{"compound": "neutral Co atom interacting with a neutral Ta atom in vacuum", "system": "spin-polarized (unrestricted), lowest state found", "method": "scalar-relativistic r²SCAN", "number of excess majority-spin electrons at a distance of 1.6 Å": 2, "number of excess majority-spin electrons at a distance of 1.8 Å": 2}
{"compound": "neutral As atom interacting with a neutral Lu atom in vacuum", "system": "spin-polarized (unrestricted), lowest state found", "method": "scalar-relativistic r²SCAN", "remark": "spin-contaminated, so the true ground state's may differ", "number of excess majority-spin electrons at a distance of 1.5 Å": 0.00, "number of excess majority-spin electrons at a distance of 1.6 Å": 0.00}
{"compound": "neutral N atom interacting with a neutral Ta atom in vacuum", "system": "spin-polarized (unrestricted), lowest state found", "method": "scalar-relativistic r²SCAN", "number of excess majority-spin electrons at a distance of 0.5 Å": 2, "number of excess majority-spin electrons at a distance of 0.6 Å": 2, "number of excess majority-spin electrons at a distance of 0.8 Å": 4, "number of excess majority-spin electrons at a distance of 1 Å": 2, "number of excess majority-spin electrons at a distance of 1.1 Å": 2, "number of excess majority-spin electrons at a distance of 1.2 Å": 2}
{"compound": "neutral F atom interacting with a neutral Sr atom in vacuum", "system": "spin-polarized (unrestricted), lowest state found", "method": "scalar-relativistic r²SCAN", "number of excess majority-spin electrons at a distance of 0.45 Å": 1, "number of excess majority-spin electrons at a distance of 0.5 Å": 1, "number of excess majority-spin electrons at a distance of 0.6 Å": 1, "number of excess majority-spin electrons at a distance of 0.7 Å": 1, "number of excess majority-spin electrons at a distance of 0.8 Å": 1, "number of excess majority-spin electrons at a distance of 0.9 Å": 1}
{"compound": "neutral Na atom interacting with a neutral In atom in vacuum", "system": "spin-polarized (unrestricted), lowest state found", "method": "scalar-relativistic r²SCAN", "number of excess majority-spin electrons at a distance of 0.5 Å": 0.00, "number of excess majority-spin electrons at a distance of 0.6 Å": 0.00, "number of excess majority-spin electrons at a distance of 0.7 Å": 0.00, "number of excess majority-spin electrons at a distance of 0.8 Å": 0.00, "number of excess majority-spin electrons at a distance of 0.9 Å": 4, "number of excess majority-spin electrons at a distance of 1 Å": 2}
{"compound": "an isolated pair of neutral Cs and Pb atoms", "system": "lowest electronic state found, spin-unrestricted", "method": "scalar-relativistic ωB97M-V", "remark": "unlike r2SCAN's", "number of excess majority-spin electrons at a distance of 0.9 Å": 3, "number of excess majority-spin electrons at a distance of 2.6 Å": 1}
{"compound": "neutral I atom interacting with a neutral Lu atom in vacuum", "system": "spin-polarized (unrestricted), lowest state found", "method": "scalar-relativistic r²SCAN", "number of excess majority-spin electrons at a distance of 0.45 Å": 2, "number of excess majority-spin electrons at a distance of 0.5 Å": 0.00, "number of excess majority-spin electrons at a distance of 0.6 Å": 0.00, "number of excess majority-spin electrons at a distance of 0.7 Å": 0.00, "number of excess majority-spin electrons at a distance of 0.8 Å": 0.00, "number of excess majority-spin electrons at a distance of 0.9 Å": 0.00}
{"compound": "neutral Ti atom interacting with a neutral V atom in vacuum", "system": "spin-polarized (unrestricted), lowest state found", "method": "scalar-relativistic MP2", "remark": "unlike r2SCAN's", "number of excess majority-spin electrons at a distance of 1.3 Å": 3}
{"compound": "an isolated pair of neutral Cl and Mo atoms", "system": "lowest electronic state found, spin-unrestricted", "method": "scalar-relativistic ωB97M-V", "remark": "unlike r2SCAN's", "number of excess majority-spin electrons at a distance of 0.4 Å": 1, "number of excess majority-spin electrons at a distance of 0.45 Å": 1, "number of excess majority-spin electrons at a distance of 1.4 Å": 3, "number of excess majority-spin electrons at a distance of 1.5 Å": 3, "number of excess majority-spin electrons at a distance of 1.6 Å": 3}
{"compound": "neutral Be atom interacting with a neutral Nb atom in vacuum", "system": "spin-polarized (unrestricted), lowest state found", "method": "scalar-relativistic r²SCAN", "number of excess majority-spin electrons at a distance of 0.1 Å": 3, "number of excess majority-spin electrons at a distance of 0.125 Å": 3, "number of excess majority-spin electrons at a distance of 0.15 Å": 3, "number of excess majority-spin electrons at a distance of 0.2 Å": 3, "number of excess majority-spin electrons at a distance of 0.25 Å": 3, "number of excess majority-spin electrons at a distance of 0.3 Å": 3}
{"compound": "neutral Fe atom interacting with a neutral Ni atom in vacuum", "system": "spin-polarized (unrestricted), lowest state found", "method": "scalar-relativistic LDA", "remark": "unlike r2SCAN's", "number of excess majority-spin electrons at a distance of 0.6 Å": 2, "number of excess majority-spin electrons at a distance of 1.3 Å": 2}
{"compound": "an isolated pair of neutral Ca and Ta atoms", "system": "lowest electronic state found, spin-unrestricted", "method": "scalar-relativistic LDA", "remark": "unlike r2SCAN's", "number of excess majority-spin electrons at a distance of 1.6 Å": 1, "number of excess majority-spin electrons at a distance of 1.8 Å": 1}
{"compound": "neutral H atom interacting with a neutral Zn atom in vacuum", "system": "spin-polarized (unrestricted), lowest state found", "method": "scalar-relativistic r²SCAN", "number of excess majority-spin electrons at a distance of 0.6 Å": 1, "number of excess majority-spin electrons at a distance of 0.7 Å": 1, "number of excess majority-spin electrons at a distance of 0.8 Å": 1, "number of excess majority-spin electrons at a distance of 0.9 Å": 1, "number of excess majority-spin electrons at a distance of 1 Å": 1, "number of excess majority-spin electrons at a distance of 1.1 Å": 1}
{"compound": "neutral Mg atom interacting with a neutral Te atom in vacuum", "system": "spin-polarized (unrestricted), lowest state found", "method": "scalar-relativistic r²SCAN", "number of excess majority-spin electrons at a distance of 0.2 Å": 0.00, "number of excess majority-spin electrons at a distance of 0.25 Å": 0.00, "number of excess majority-spin electrons at a distance of 0.3 Å": 2, "number of excess majority-spin electrons at a distance of 0.35 Å": 2, "number of excess majority-spin electrons at a distance of 0.45 Å": 2, "number of excess majority-spin electrons at a distance of 0.5 Å": 2}
{"compound": "neutral Sn atom interacting with a neutral Hf atom in vacuum", "system": "spin-polarized (unrestricted), lowest state found", "method": "scalar-relativistic LDA", "remark": "unlike r2SCAN's", "number of excess majority-spin electrons at a distance of 1.5 Å": 0.00}
{"compound": "an isolated pair of neutral Pd and Sn atoms", "system": "lowest electronic state found, spin-unrestricted", "method": "scalar-relativistic CCSD(T)", "remark": "unlike r2SCAN's", "number of excess majority-spin electrons at a distance of 1.5 Å": 0.00}
{"compound": "an isolated pair of neutral Ar and Mo atoms", "system": "lowest electronic state found, spin-unrestricted", "method": "scalar-relativistic ωB97M-V", "remark": "unlike r2SCAN's", "number of excess majority-spin electrons at a distance of 0.3 Å": 4, "number of excess majority-spin electrons at a distance of 1.2 Å": 2, "number of excess majority-spin electrons at a distance of 2 Å": 4}
{"compound": "neutral Ca atom interacting with a neutral Pd atom in vacuum", "system": "spin-polarized (unrestricted), lowest state found", "method": "scalar-relativistic r²SCAN", "remark": "spin-contaminated, so the true ground state's may differ", "number of excess majority-spin electrons at a distance of 0.4 Å": 0.00, "number of excess majority-spin electrons at a distance of 0.45 Å": 0.00}
{"compound": "an isolated pair of neutral Sc and In atoms", "system": "lowest electronic state found, spin-unrestricted", "method": "scalar-relativistic ωB97M-V", "remark": "unlike r2SCAN's", "number of excess majority-spin electrons at a distance of 0.35 Å": 0.00, "number of excess majority-spin electrons at a distance of 1.3 Å": 2, "number of excess majority-spin electrons at a distance of 1.4 Å": 2, "number of excess majority-spin electrons at a distance of 1.5 Å": 0.00, "number of excess majority-spin electrons at a distance of 1.6 Å": 0.00, "number of excess majority-spin electrons at a distance of 2.2 Å": 2}
{"compound": "neutral Rh atom interacting with a neutral Tl atom in vacuum", "system": "spin-polarized (unrestricted), lowest state found", "method": "scalar-relativistic r²SCAN", "remark": "spin-contaminated, so the true ground state's may differ", "number of excess majority-spin electrons at a distance of 0.5 Å": 0.00, "number of excess majority-spin electrons at a distance of 1.1 Å": 2, "number of excess majority-spin electrons at a distance of 2 Å": 0.00}
{"compound": "neutral Mn atom interacting with a neutral Xe atom in vacuum", "system": "spin-polarized (unrestricted), lowest state found", "method": "scalar-relativistic r²SCAN", "number of excess majority-spin electrons at a distance of 1.3 Å": 3, "number of excess majority-spin electrons at a distance of 1.4 Å": 3, "number of excess majority-spin electrons at a distance of 1.5 Å": 3, "number of excess majority-spin electrons at a distance of 1.6 Å": 3, "number of excess majority-spin electrons at a distance of 1.8 Å": 5, "number of excess majority-spin electrons at a distance of 2 Å": 5}
{"compound": "neutral Sr atom interacting with a neutral Hg atom in vacuum", "system": "spin-polarized (unrestricted), lowest state found", "method": "scalar-relativistic LDA", "remark": "unlike r2SCAN's", "number of excess majority-spin electrons at a distance of 2.4 Å": 0.00}
{"compound": "neutral F atom interacting with a neutral Bi atom in vacuum", "system": "spin-polarized (unrestricted), lowest state found", "method": "scalar-relativistic MP2", "remark": "unlike r2SCAN's", "number of excess majority-spin electrons at a distance of 0.35 Å": 2}
{"compound": "neutral Ne atom interacting with a neutral Sr atom in vacuum", "system": "spin-polarized (unrestricted), lowest state found", "method": "scalar-relativistic r²SCAN", "remark": "spin-contaminated, so the true ground state's may differ", "number of excess majority-spin electrons at a distance of 0.3 Å": 0.00, "number of excess majority-spin electrons at a distance of 0.35 Å": 0.00, "number of excess majority-spin electrons at a distance of 0.4 Å": 0.00, "number of excess majority-spin electrons at a distance of 0.45 Å": 0.00, "number of excess majority-spin electrons at a distance of 0.5 Å": 0.00, "number of excess majority-spin electrons at a distance of 0.6 Å": 0.00}